Calculated properties

| Compound | Space group | Case | Theory | Remark | Result |
|---|---|---|---|---|---|
| Al7Ti | Fm-3m, #225 | - | DFT-PBEsol | without LO-TO splitting | ω_max(Γ) 341 cm^-1 |
| VCsBr6 | F-43m, #216 | same cell size and shape as CsVCl6 | DFT-r2SCAN | - | computed Eg (direct) 0.431 eV |
| Bi2PrZn3 | P-3m1, #164 | - | DFT-r2SCAN | - | net magnetization 0.4 μB/atom |
| Ni2MoW5 | P-4m2, #115 | - | r2SCAN+rVV10 | - | ΔEf 0.2 eV/atom |
| RhCa2O4 | I4/mmm, #139 | - | DFT-PBEsol | - | near-Fermi-level density of states (DOS, window half-width ≈ 0.2 eV) 0.444 states/eV per atom; spin polarization near the Fermi level -28.26 %; maximum site-projected spin moment 0.626 Bohr magnetons |
| NbLi3S2Se2 | Cc, #9 | ordering with Cc symmetry, 53% of pairs unlike | DFT-r2SCAN | - | ΔEf -1.3 eV/atom |
| AlVHf2 | P4/mmm, #123 | same cell size and shape as Hf2VIn | DFT-r2SCAN | - | spin polarization near the Fermi level -66.73 %; maximum site-projected spin moment 1.872 Bohr magnetons |
| MnCa2S3 | C2/m, #12 | 6 GPa | DFT-PBEsol | - | volume per atom 19 Å³ per atom |
| Ru8Cr | I4/mmm, #139 | - | MACE-MPA-0 (machine-learned potential) | - | volume per atom 14 Å³ per atom |
| AgCr4MnSe8 | F-43m | - | PET-OMat-S (machine-learned potential) | - | volume per atom 22 Å³ per atom |
| Ga4Co2Fe | I4/mmm, #139 | (001) in-plane biaxial strain of +1.2% | DFT-PBEsol | - | net magnetization 0.0 μB/atom |
| Ni7Zn3 | C2/m | spins ferromagnetic | DFT-PBEsol | - | near-Fermi-level density of states (DOS, window half-width ≈ 0.4 eV) 1.096 states/eV per atom; spin polarization near the Fermi level -24.18 %; maximum site-projected spin moment 0.309 Bohr magnetons |
| KScIn2Br6 | R3 | - | PET-OMat-S (machine-learned potential) | - | ΔEf -1.5 eV/atom |
| BiSr2SbO2Te3 | Cm, #8 | - | r2SCAN+rVV10 | doubtful: it includes the strain energy of another functional's geometry | ΔEf -1.6 eV/atom |
| HfTi3CN3 | P4/mmm, #123 | under uniaxial strain of +4.5% in the [110] direction | r2SCAN+SOC | - | near-Fermi-level density of states (DOS, window half-width ≈ 0.2 eV) 0.390 states/eV per atom |
| NbS2 | Fmm2, #42 | - | rev-vdW-DF2 | - | near-Fermi-level density of states (DOS, window half-width ≈ 0.2 eV) 0.920 states/eV per atom; Fermi-surface average of vF 2.313 10⁵ m/s |